Task: estimate the rev-vdW-DF2//r²SCAN+rVV10 result for the (0001) surface of α-quartz SiO2 at 9.7 F nm⁻², after substitution of 2.8 O nm⁻² by 2 F apiece (1.44 nm² cell).
Answer: ΔV_vac relative to the unmodified surface, referenced to the bulk-like potential in the slab interior 0.04 eV